With r2SCAN meta-GGA, we obtain for a substitutional gadolinium atom in diamond cubic silicon a distance from the Gd atom to its nearest neighbour, Si (charge +1) of 2.70 Å, a displacement of the Gd atom from the lattice site (charge +1) of 1.07 Å, a distance from the Gd atom to its nearest neighbour, Si (charge 0) of 2.71 Å, a displacement of the Gd atom from the lattice site (charge 0) of 1.03 Å, a distance from the Gd atom to its nearest neighbour, Si (charge -1) of 2.72 Å and a displacement of the Gd atom from the lattice site (charge -1) of 1.01 Å.